Sr₇H₁₂Br₂ (space group P-6), Se_Br (23-fold site), sublattice concentration 1/4 by DFT-r2SCAN -> cell parameter a 10.01 Å, lattice parameter c 4.025 Å, average nearest-neighbor distance at the 23-coordinate dopant site 3.484 Å, lattice volume change on a per-atom basis -0.269 %
InRh₂Y₂ (010) surface (space group Immm), 8.7 Å slab by DFT-PBEsol -> density of electronic states g(E) within roughly 0.2 eV on either side of the Fermi level 0.757 states/eV per atom
MoRu6Co3 (space group P3m1), Au substituting for Ru (site 4 of 6), 16.7% Au by DFT-r2SCAN -> density of electronic states g(E) within roughly 0.4 eV on either side of the Fermi level 0.904 states/eV per atom, electron spin polarization in an energy window around EF -17.84 %, net spin magnetic moment per cell 6.131 μ_B, largest atomic spin magnetic moment 1.973 μ_B
SrLaPSe (space group R3m), neutral Se-on-P antisite, 28-atom cell, from the pure elements by DFT-PBEsol (remark: doubtful) -> formation enthalpy -1.52 eV
In₃CuAg₈ (space group P3m1), V_Ag[0] (site 6 of 8), 48-atom supercell by DFT-r2SCAN (remark: doubtful: the cells may differ in a second way, such as a distortion that only some of them made, so their differences needn't come from the stated change) -> maximum host-atom displacement 0.597 Å
ZnY₄N₃ (space group P6₃/mmc), Hᵢ[0], 48-atom cell, μi = μi(pure element) by DFT-HSE06 (remark: doubtful: it includes the strain energy of another functional's geometry) -> formation enthalpy -0.33 eV
Al₃GaInSb₅ (010) surface (space group Cm), 6.6 Å slab by DFT-HSE06 -> electron affinity (EA) 4.56 eV
Al2NP (space group R3m) by r²SCAN+D3(BJ)-ATM -> theoretical energy of the lowest unoccupied state relative to the highest occupied state 0.000 eV